DFT results

Crystal	Symmetry	Case	Functional	E_vac − E_VBM [eV]	measured
bismuth telluride	R3̄m	free-standing 2D crystal, 2 monolayers	PBE+D3(BJ)	4.98	Bi2Te3 (R-3m): ionisation energy = 5.3 eV (photoemission threshold)